DFT results

crystal	space group	system	functional	remark	LDA-calculated energy gap [eV]
K3CuMo2O8	C2/c	compare: mixture	DFT-LDA	-	2.03
monoclinic Ho2CrO6	C2/c	compare: mixture	DFT-LDA	4f levels left out	1.65
tetragonal Th5SbTe4	I4/m	compare: mixture	DFT-LDA	-	0.00
triclinic K3Na3(NO2)Br5	P1	compare: mixture	DFT-LDA	-	2.64